Simulation summary

[transition-state theory on rev-vdW-DF2//r2SCAN+rVV10] bare Ru(0001) slab, (cyclopentadienyl)tris(dimethylamido)hafnium adsorbed on a full inhibitor layer of aniline (bound by aniline → C6H6N* + ½ H2; 1.9 per nm²), less one molecule per cell,, 1.57 nm² cell, gas at 10 Pa (remark: not checked against measurements; with estimated vibrations): log₁₀ of the equilibrium fractional surface coverage of the undissociated molecule at 250 °C, reactions excluded = -1.1
[transition-state theory on optB88-vdW//r2SCAN+rVV10] amorphous SiO2 with 4.1 OH per nm², GeCl4 adsorbed, 1.45 nm² cell, gas at 10 Pa (remark: not checked against measurements; one patch of a glass that a learned potential made; the reference surface relaxed to a lower form; the slab has a lower form): log₁₀ of the equilibrium fractional surface coverage of the undissociated molecule at 250 °C, reactions excluded = -5.0
[transition-state theory on rev-vdW-DF2//r2SCAN+rVV10] amorphous Al2O3 with 7.2 OH per nm², MoCl5 adsorbed on a full inhibitor layer of butyl(dimethylamino)dimethylsilane (bound by SiMe2(nBu)(NMe2) + H* → SiC6H15* + C2H7N; 2.7 per nm²), less one molecule per cell,, 1.11 nm² cell, gas at 10 Pa (remark: not checked against measurements; one patch of a glass that a learned potential made; the reference layer relaxed to a lower form; the slab has a lower form; with estimated vibrations): log₁₀ of the equilibrium fractional surface coverage of the undissociated molecule at 400 °C, reactions excluded = -7.2
[transition-state theory on r2SCAN+rVV10] bare W(110) slab, MoCl5 adsorbed on a full inhibitor layer of HCOOH (bound by HCOOH → CHO2* + ½ H2; 7.4 per nm²), less one molecule per cell,, 1.48 nm² cell, gas at 10 Pa (remark: not checked against measurements; with estimated vibrations): log₁₀ of the equilibrium fractional surface coverage of the undissociated molecule at 400 °C, reactions excluded = 0.0
[transition-state theory on rev-vdW-DF2//r2SCAN+rVV10] pristine TiN(100), bis(ethylcyclopentadienyl)ruthenium adsorbed on a full inhibitor layer of isopropanol (bound by iPrOH → C3H7O* + ½ H2; 5.0 per nm²), less one molecule per cell,, 1.78 nm² cell, gas at 10 Pa (remark: not checked against measurements; with estimated vibrations): log₁₀ of the equilibrium fractional surface coverage of the undissociated molecule at 250 °C, reactions excluded = -8.6
[transition-state theory on rev-vdW-DF2//r2SCAN+rVV10] amorphous Si3N4 with 4.3 NH2 and 4.3 NH per nm², tetrakis(dimethylamido)hafnium adsorbed on a full inhibitor layer of methanesulfonic acid (bound by MeSO3H + NH2* → CH3SO3* + NH3; 3.4 per nm²), 1.16 nm² cell, gas at 10 Pa (remark: not checked against measurements; one patch of a glass that a learned potential made; the slab has a lower form; with estimated vibrations): log₁₀ of the equilibrium fractional surface coverage of the undissociated molecule at 250 °C, reactions excluded = -13.3